Computed values

r2SCAN+rVV10 gives the etch step (*O)SiF(CH3)2 + HCl(g) → *OH + SiClF(CH3)2(g) (HCl breaking the last Si-O back bond) on SiO₂(101) surface in the α-cristobalite phase with a silanol number of 4.9 OH/nm² (single silanols) (1.63 nm² surface cell) a r(O–H) (newly formed bond, product) of 0.97 Å.